Formula, Space group, Case, Functional, Volume [Å^3/atom]
Sn3SiC, Ima2, at 4 GPa, PET-OMat-S (machine-learned potential), 20.0
Hf5MnCo4, P4/mmm, -, PBEsol, 15.1